DFT results

When a neutral Ag interstitial in Ag4LaMg5 (P4/mmm) (relative to the pure elements, supercell of 40 atoms) is calculated with SevenNet-l3i5 (machine-learned potential) (remark: doubtful: it relaxed to a cell whose proportions differ from the given one's by over 8%), the formation energy is 1.08 eV.

We ran PET-OMAD-S (machine-learned potential) on a neutral Lu vacancy defect (5-fold site) in B3C4Lu4 (P2/m) (relative to the pure elements, supercell of 44 atoms) and found that its formation energy is 5.45 eV.

When a neutral Hg vacancy defect in a sheet of HgSe (Hg-rich limit, 32-atom supercell) is calculated with r2SCAN, the formation energy is 1.19 eV.

We ran MACE-MPA-0 (machine-learned potential) on a neutral O interstitial in Ag3Pt5 (Cm) (Pt-rich limit, 32-atom supercell) and found that its formation energy is 0.81 eV.

When a neutral Cu vacancy defect in Au2CuSn3 (P312) (relative to the pure elements, supercell of 36 atoms) is calculated with SevenNet-l3i5 (machine-learned potential), the formation energy is 0.15 eV.

When a neutral Y vacancy defect in Pt2RhY (P4/mmm) (relative to the pure elements, supercell of 32 atoms) is calculated with r2SCAN+SOC (remark: doubtful: it includes the strain energy of another functional's geometry), the formation energy is 5.24 eV.

When a neutral O vacancy defect (site 4 of 4) in Lu2O7Si2 (P41212) (relative to the pure elements, supercell of 44 atoms) is calculated with MACE-MPA-0 (machine-learned potential), the formation energy is 5.93 eV.

We ran HSE06 on a neutral Y vacancy defect in O12Y6Zr (R-3) (relative to the pure elements, supercell of 38 atoms) (remark: doubtful: it includes the strain energy of another functional's geometry) and found that its formation energy is 11.61 eV.